Computed values

When Zn2SnO4 (P4122) with W/(W+Sn) = 6.25% (7.7×10²⁰ cm⁻³) (periodic array of neutral dopants, at the undoped r2SCAN lattice, no spin-orbit coupling) is calculated with TASK on r2SCAN geometries (remark: not checked against measurements; dopant states pin the Fermi level, so the carrier count is an estimate), the theoretical mean energy of the majority-spin W d level in the gap (above the valence band edge) is 2.93 eV, the theoretical bottom of the majority-spin W d level in the gap (above the valence band edge) is 2.89 eV, the theoretical top of the majority-spin W d level in the gap (above the valence band edge) is 2.97 eV, the filling of the majority-spin W d level in the gap is 100 % and the share on W of the majority-spin W d level in the gap is 70 %.